Task: estimate the AM05 result for orthorhombic Cu5 Ni1 in Cmmm (under 5 GPa pressure).
Answer: DOS within ~0.2 eV of E$_{F}$ 0.369 states/eV per atom

Q: What does r2SCAN meta-GGA give for Ca6AlSnO2 in Fm-3m (remark: doubtful)?
A: The DOS within ~0.2 eV of E$_{F}$ is 0.566 states/eV per atom.

Task: estimate the r2SCAN meta-GGA result for ReFe in Pmma (on the lattice of MnFe).
Answer: DOS within ~0.2 eV of E$_{F}$ 0.723 states/eV per atom and average Fermi velocity 4.984 10⁵ m/s

Task: estimate the DFT-LDA result for rhombohedral B4 Ni1 in R-3m ((0001)-plane biaxial strain: +0.8%).
Answer: DOS within ~0.2 eV of E$_{F}$ 0.177 states/eV per atom, strain energy E$_{s}$ 1.189 meV/atom and mean in-plane stress σ$_{∥}$ (positive = tensile) 3.433 GPa

Q: What does DFT (PBEsol) give for LaPtIn4Ga2 in P4/mmm?
A: The DOS within ~0.2 eV of E$_{F}$ is 0.294 states/eV per atom.

Task: estimate the r2SCAN+rVV10 result for TaTiMoPd in P4mm.
Answer: DOS within ~0.2 eV of E$_{F}$ 0.720 states/eV per atom and average Fermi velocity 3.652 10⁵ m/s

Q: What does DFT (PBEsol) give for cubic Cr6 Ir1 Rh1 in Pm-3 ((001)-plane biaxial strain: +2%, cell clamped out of plane)?
A: The DOS within ~0.2 eV of E$_{F}$ is 1.607 states/eV per atom, the strain energy E$_{s}$ is 18.97 meV/atom and the mean in-plane stress σ$_{∥}$ (positive = tensile) is 12.14 GPa.

Q: What does r2SCAN meta-GGA give for monoclinic Ag2 Au6 Mn1 in C2/m ((100)-plane biaxial strain: +2.4%)?
A: The DOS within ~0.2 eV of E$_{F}$ is 0.285 states/eV per atom, the spin polarisation of the electronic states near the Fermi level is 0.94 %, the maximum site-projected spin moment is 4.420 Bohr magnetons, the strain energy E$_{s}$ is 9.622 meV/atom and the mean in-plane stress σ$_{∥}$ (positive = tensile) is 3.740 GPa.

Q: What does r2SCAN meta-GGA give for orthorhombic Ag7 Cu1 in Cmmm?
A: The DOS within ~0.2 eV of E$_{F}$ is 0.241 states/eV per atom.

Q: What does PBEsol+SOC give for trigonal Ir2 Ni1 in P-3m1 ((11-20)-plane biaxial strain: -0.75%)?
A: The DOS within ~0.2 eV of E$_{F}$ is 1.299 states/eV per atom and the average Fermi velocity is 3.708 10⁵ m/s.

Q: What does DFT (PBEsol) give for HgBe3S3Te in R3m?
A: The DOS within ~0.2 eV of E$_{F}$ is 0.212 states/eV per atom, the C$_{11}$ is 126.9 GPa, the C$_{12}$ is 50.78 GPa, the C$_{13}$ is 8.56 GPa, the C$_{33}$ is 44.63 GPa and the C$_{44}$ is -7.89 GPa.

Q: What does r2SCAN meta-GGA give for Zr4AsSe5 in C2/m (-2.4% biaxial strain in the (001) plane)?
A: The DOS within ~0.2 eV of E$_{F}$ is 0.379 states/eV per atom, the strain energy E$_{s}$ is 13.58 meV/atom and the mean in-plane stress σ$_{∥}$ (positive = tensile) is -3.908 GPa.

Q: What does HSE06 hybrid DFT give for orthorhombic Ag1 Al4 Ni1 Pt1 Ru1 in Pmmm?
A: The DOS within ~0.2 eV of E$_{F}$ is 0.208 states/eV per atom.

Q: What does r2SCAN meta-GGA give for BaSrIrMg in R3m (+1.2% biaxial strain in the (0001) plane)?
A: The DOS within ~0.2 eV of E$_{F}$ is 0.744 states/eV per atom, the strain energy E$_{s}$ is 2.482 meV/atom and the mean in-plane stress σ$_{∥}$ (positive = tensile) is 0.905 GPa.

Q: What does rMS-RPBEl give for orthorhombic Cr1 Ti5 in Cmmm?
A: The DOS within ~0.2 eV of E$_{F}$ is 1.163 states/eV per atom.

Task: estimate the DFT (PBEsol) result for tetragonal Ca2 Co1 Cu2 O2 S2 in I4/mmm (remark: doubtful: the average over energy may be far from the value at the Fermi level itself, and can even change the other way).
Answer: DOS within ~0.2 eV of E$_{F}$ 0.431 states/eV per atom